Calculated properties

| Compound | Space group | System | Functional | Energy in RPBE above the mixture of its competing phases [meV per atom] |
|---|---|---|---|---|
| SrNi₅Sb₃ | Cmcm | compare: mixture | RPBE against the same mixture | -16 |